First-principles data

r2SCAN+SOC predicts that Al8LaSc3 (space group P3m1, no. 156) has a mean density of states in a window of roughly ±0.4 eV centred on E_F of 0.538 states/eV per atom.